First-principles data

Fe2O3 (space group R-3c), nickel substituting for iron (Ni_Fe), dopant: Ni, 12.5% by DFT (LDA) (remark: doubtful) → density of states within about 0.4 eV of the Fermi level 0.794 states/eV per atom, spin polarisation near the Fermi level -62.55 %, net spin moment of the cell 6 μB, largest spin moment on one atom 0.956 μB
ScAlBr6 (space group R-3) by PET-OMat-S (machine-learned potential) → elastic constant C44 26.27 GPa, highest zone-centre vibration of the computed cell 272.8 cm⁻¹